First-principles data

BaIn2O4 in I4/mmm; PBEsol+D3(BJ); hole effective mass (harmonic mean over directions): 1.333 m₀; modulus of rigidity (Hill average): 48.01 GPa; Hill Young's modulus EH: 126.9 GPa; C11: 190.6 GPa; C12: 52.02 GPa
C18H10F3NO6S4 in P-1, at 2 GPa; rVV10; lowest optical phonon frequency at Γ (imaginary shown as negative): 17.56 cm^-1
Cs3NbO8 in I-42m; DFT (r2SCAN); incompressibility: 31 GPa
Mg3Zn3S4Se2 in P3m1, -2% uniaxial strain along [1-100]; DFT (r2SCAN); average electron effective mass: 0.21 m₀
SrPbH6 in R-3, No. 148; PET-MAD-S 1.6 (machine-learned potential); incompressibility: 33 GPa
Co3Pd2 in R-3m, No. 166, spins ferromagnetic; hybrid DFT (HSE06); DOS near EF (about ±0.4 eV): 0.571 states/eV per atom; spin polarisation near the Fermi level: -61.43 %; max. atomic spin moment ms: 2.147 μB
La4In5O13 in Pbam, No. 55; DFT (PBEsol); ΘD (elastic): 378.9 K
Sb4MnSe8 in R-3m, No. 166, +0.8% biaxial strain in the (0001) plane; SevenNet-l3i5 (machine-learned potential); mean atomic volume: 27.2 Å3/atom